First-principles data

formula  space group  theory  remark  mixing energy relative to Ba₂CoNaN and Ca₂CoNaN in the P4/mmm structure [meV per atom]
BaCaCoNaN  Imma  DFT-PBEsol  doubtful: the cell and its end members may not have kept one structure  45.73